Calculated properties

crystal, case, theory, remark, result
aqueous half-reaction [MoOF(OH)2(H2O)2] + H⁺ + e⁻ ⇌ [MoF(OH)3(H2O)2], -, r2SCAN-D4/SMD//B3LYP-D4 with 12 explicit outer waters, the method's mean absolute error on like measurements is 0.30 V, E° vs SHE -0.64 V
Ru(0001) (clean surface), "reaction Hf(MeCp)2Me(OMe) → C14H19HfO* + H* (by C-H scission; Hf(MeCp)2Me(OMe) = methoxo(methyl)bis(methylcyclopentadienyl)hafnium) at a full inhibitor layer of acetylacetone (enol) (bound by Hacac → C5H7O2* + ½ H2; 2.5 per nm²), 1.57 nm² supercell, gas pressure 10 Pa", transition-state theory on optB88-vdW//r2SCAN+rVV10, not checked against measurements; with estimated vibrations, log10(k/s⁻¹) from the adsorbed state at 250 °C -6.1
polar Pca2₁ phase of Hf₀.₅Zr₀.₅O₂ with 12.5 cat.% Al and 12.5 cat.% Nb, "unstressed, disorder represented by a single Hf₁₂Zr₁₂Al₄Nb₄O₆₄ quasirandom cell", r2SCAN+rVV10, -, effective number of nearest neighbors of Nb 5.9; mean interatomic distance from Nb to its bonded neighbors 2.011 angstrom; effective number of nearest neighbors of O 3.1; mean interatomic distance from O to its bonded neighbors 2.075 angstrom
clean (001) surface of silicon with 2×1 periodicity, "reaction SiHCl3(g) → SiCl3* + H* (dissociative adsorption; SiCl3 goes to the Ge atom and H to the Si atom) at the two atoms of one dimer (bare Si and bare Ge), 2.36 nm² supercell", r2SCAN+rVV10, -, d(Si–Ge) at the TS (bond formed) 2.91 angstrom; d(H–Si) at the TS (bond formed) 1.67 angstrom; d(Si–H) at the TS (bond cleaved) 1.63 angstrom; lower bound on the size of the imaginary frequency along the reaction coordinate at the TS 96 cm-1
amorphous oxide with a metal composition of In:Ga:Zn = 2:1:1, "In atom (bonded to 5 O; to 4 O without the defect; 2.93 Å from the defect) at interstitial H (charge +1; as a hydroxyl; nearest metals Zn at 2.3 Å, In at 2.6 Å, In at 2.7 Å, In at 2.9 Å and In at 2.9 Å)", r2SCAN, "such values missed their lab check, which had only other elements; a learned potential made the glass; the sign means little, as η is near 1", ¹¹⁵In C_Q -325 MHz; ηQ 0.92
4-layer stack of H-MoTe2 in AbA BcB CbC BcB stacking, "site order: bottom to top, uppercase = anion", LDA, not checked against measurements, site-averaged electrostatic potential difference φ_2 − φ_1 (layers indexed bottom to top) -51.4 mV; site-averaged electrostatic potential difference φ_3 − φ_2 (layers indexed bottom to top) -2.6 mV; site-averaged electrostatic potential difference φ_4 − φ_3 (layers indexed bottom to top) -13.3 mV
amorphous oxide with a metal composition of In:Ga:Zn = 3:1:2, "O atom (bonded to 2 In, 1 Ga and 1 Zn; 3.81 Å from the defect) at interstitial H (charge +1; as a hydroxyl; nearest metals In at 2.4 Å, In at 2.6 Å, In at 2.8 Å, In at 2.9 Å and In at 3.4 Å)", HSE06 on r2SCAN geometries, such values missed their lab check; a learned potential made the glass, ¹⁷O quadrupole coupling C_Q (eQV_zz/h) 3.04 MHz
the gas-phase protolysis Ru(EtCp)2 + HI → Ru(EtCp)I + EtCpH, EtCpH: 1-ethylcyclopentadiene, transition-state theory with Eckart tunneling on ωB97M-V//ωB97X-D3(BJ), this method missed its lab check on rates, "log10 P_rxn (per collision, T = 100 °C, high-pressure limit) -20.4; log10 P_rxn (per collision, T = 200 °C, high-pressure limit) -16.3; log10 P_rxn (per collision, T = 300 °C, high-pressure limit) -14.2; log10 P_rxn (per collision, T = 400 °C, high-pressure limit) -12.7"
vacuum-separated HfO₂ (010) slab containing 6 cation planes and constructed from the non-centrosymmetric orthorhombic structure (space group Pca2_1), "polar axis along c, 2 HF adsorbed on each surface per 26 Å² cell", r2SCAN+rVV10, not checked against measurements; sensitive to the arrangement of H; the k-mesh can miss a band edge, bulk-referenced electron affinity (average of the two surfaces) 2.88 eV
gaseous CH2F, name: fluoromethyl radical, ωB97M-V//ωB97X-D3(BJ), -, adiabatic ionization energy (AIE) 8.95 eV; adiabatic electron affinity (EA_a) 0.22 eV
polar orthorhombic ZrO₂ (No. 29) with 3.12% of the anions replaced by N and 1.56% of the O sites vacant to balance charge, "single-domain (001)-oriented film, 0% biaxial strain, Zr₃₂O₆₁N₂ supercell, axis 1 along the long axis, axis 3 along the polarization referenced to fluorite", LDA, not checked against measurements, C11 398 GPa; C22 392 GPa; C33 389 GPa; C23 139 GPa; C13 132 GPa; C12 167 GPa
tetragonal (P42/nmc) ZrO₂ doped with 6.25 at.% Ce (cation basis), "εxx = εyy = +1% referred to the polar phase's (001) plane, this phase's own lowest-energy orientation, one SQS realization, Zr₃₀Ce₂O₆₄", PBEsol, the same calculation in r2SCAN+rVV10 missed its lab check, "mean static relative permittivity at constant strain 70.5; static ε^S33 in the film frame, with the fourfold axis in the film plane 89.0; lowest principal static κ at fixed strain 20.1; intermediate principal value of the clamped static dielectric tensor 88.9; maximum principal value of the clamped static dielectric tensor (constant strain) 102.4"
low-density a-InGaZnO₄ (ρ = 5.24 g/cm³), "O atom (bonded to 2 In and 2 Zn; 3.94 Å from the defect) at an O vacancy (charge +2; the missing O was bonded to 1 In, 1 Ga and 1 Zn; nearest metals Ga at 2.1 Å, In at 2.4 Å, Zn at 2.4 Å, Zn at 2.8 Å and In at 3.2 Å)", HSE06 on r2SCAN geometries, "such values missed their lab check; a learned potential made the glass; the sign means little, as η is near 1", ¹⁷O quadrupole coupling C_Q (eQV_zz/h) 2.61 MHz
gas-phase reaction [Ta(OH)5]2 → 2 Ta(OH)5, -, a collision-limit estimate on ωB97M-V//PBE0-D3(BJ), not checked against measurements, upper limit of log10 k∞ (k∞ in s⁻¹) at 200 °C 5.2; upper limit of log10 k∞ (k∞ in s⁻¹) at 300 °C 8.0; upper limit of log10 k∞ (k∞ in s⁻¹) at 400 °C 10.0
gaseous Cu(hfac)(vtms), "10 Pa in 100 Pa of N2, hfac: hexafluoroacetylacetonate, vtms: vinyltrimethylsilane, SiC5H12", unimolecular rate theory on ωB97M-V//PBE0-D3(BJ), this method missed its lab check on main-group rates, "log10(k_max / s⁻¹) for total one-step unimolecular decomposition at 100 °C, with k_max an upper bound -3.9; log10(k_max / s⁻¹) for total one-step unimolecular decomposition at 200 °C, with k_max an upper bound 1.1; log10(k_max / s⁻¹) for total one-step unimolecular decomposition at 300 °C, with k_max an upper bound 4.4; log10(k_max / s⁻¹) for total one-step unimolecular decomposition at 400 °C, with k_max an upper bound 6.4; temperature at which the upper bound on the total single-step unimolecular decomposition rate constant reaches 0.01 s⁻¹ 130 °C"
Me-amd* + CH₃CH₂OH* → HMe-amd* + CH₃CH₂O* on the Rh(111) surface, "HMe-amd: N,N'-dimethylacetamidine, Me-amd: N,N'-dimethylacetamidinate", optB88-vdW//rev-vdW-DF2, the same calculation in rev-vdW-DF2 missed its lab check, activation barrier with respect to the separately adsorbed reactants 0.24 eV